PtPdAuBi in F-43m, neutral V_Pd defect, 32-atom cell; HSE12 (remark: doubtful); electronic density of states near the Fermi level (within about 0.4 eV) 0.287 states/eV per atom
Sc3Rh2Al in P4/mmm, (110) slab, 9.1 Å film; HISS+SOC (remark: doubtful); electronic density of states near the Fermi level (within about 0.2 eV) 0.517 states/eV per atom
Zr5GaSn2 in C2/c, neutral Zr vacancy (15-fold site), 32-atom cell, from the pure elements; r2SCAN+SOC (remark: doubtful: it includes the strain energy of another functional's geometry); defect formation enthalpy ΔH_f 2.8 eV
GaAlSb2 in P-4m2, neutral V_Ga defect (site 2 of 2), 48-atom cell, from the pure elements; DFT-HSE06 (remark: doubtful: it includes the strain energy of another functional's geometry); defect formation enthalpy ΔH_f 3.0 eV
Cd4ZnSSe4 in R3m, (11-20) slab, 4.2 Å film; PET-MAD-S 1.6 (machine-learned potential); surface formation energy 0.3 J m⁻²
Co2Ti3Ge4 in C2/m; DFT-r2SCAN; average distance d_avg from Ti to the 6 nearest atoms 2.684 Å
Au7In6Sn2 in R3, Zn_In defect (11-fold site), 1 in 12; r2SCAN+SOC; electronic density of states near the Fermi level (within about 0.4 eV) 0.371 states/eV per atom
Li2BF5 in I41/amd, neutral V_F defect (4-fold site), 32-atom cell, from the pure elements; DFT-PBEsol; defect formation enthalpy ΔH_f 6.9 eV
La3IrPt2 in C2/m, Pd_Pt defect (site 2 of 2), 1 in 12; mBEEF (remark: doubtful: it includes the strain energy of another functional's geometry); substitutional energy 0.7 eV
In4Ga3P2As5 in R3m, neutral V_As defect (site 1 of 5), 42-atom cell; PBEsol0 (remark: doubtful); calculated highest occupied to lowest unoccupied eigenvalue gap 0.000 eV; cell spin magnetic moment 0.500 μ_B; highest spin magnetic moment among all atomic sites 0.076 μ_B
RbKZnSi in Amm2; DFT-HSE06; formation enthalpy 0.0 eV/atom
Ca2Ta2O7 in Fd-3m; DSH; calculated widest band gap in the vicinity of the Fermi level 4.885 eV; calculated highest occupied to lowest unoccupied eigenvalue gap 4.885 eV